rev-vdW-DF2 gives the surface reaction hfac(ads) + CH3OH(ads) → Hhfac(ads) + CH3O(ads) on Ru(0001) (Hhfac: hexafluoroacetylacetone (enol), hfac: hexafluoroacetylacetonate) (remark: not checked against measurements) a reaction energy (each species adsorbed separately) of -0.22 eV.